First-principles data

Within HSE06+SOC, p-type conduction in orthorhombic SrCuScS3 [Cmcm, orthorhombic] is found to have a highest power factor over relaxation time (with a coefficient of at least 100 microvolt per K, 300 K) of 7.4 ×10¹⁰ W/(m K² s).
Electrons in Bi2MgTe4 [R-3m] was studied in r²SCAN+SOC (remark: The undoped crystal's own electrons and holes change the coefficient by 10 μV/K or more up to 10¹⁸ per cm³ at 300 K, up to 10¹⁹ at 600 K and up to 10¹⁹ at 900 K, and the second set's often at heavier doping and lower temperature too. Those values hang on the gap, and on giving electrons and holes the same relaxation time. r2SCAN usually makes a gap too narrow. HSE06 gives these bands a gap of 0.16 eV), where its highest power factor over relaxation time (300 K) equals 3.6 ×10¹⁰ W/(m K² s) and its highest power factor over relaxation time (600 K) equals 10 ×10¹⁰ W/(m K² s).